Computed values

[r²SCAN] (100) MnPd3Cu4 surface (Pmm2, no. 25): surface formation energy = 1.66 J/m²
[r²SCAN] (100) TiAuAl2 surface (P4/mmm, no. 123): surface formation energy = 1.83 J/m²
[r2SCAN+rVV10] (010) Mg3PON3 surface (Pmn2_1, no. 31): surface formation energy = 1.76 J/m²
[r2SCAN+rVV10] (310) Ga2GeI8 surface (C2/m, no. 12): surface formation energy = 0.13 J/m²
[r2SCAN+rVV10] (0001) HgSb2 surface (P-3m1, no. 164): surface formation energy = 0.44 J/m²
[r2SCAN+rVV10] (001) Ag16Zn8Sn7VTe8S24 surface (Cm, no. 8): surface formation energy = 0.70 J/m²
[r²SCAN] (001) Li4PdSn surface (Cmcm, no. 63): surface formation energy = 0.76 J/m²
[r²SCAN] Ag3HfTe4 (P-43m), (100) surface: surface formation energy = 0.29 J/m²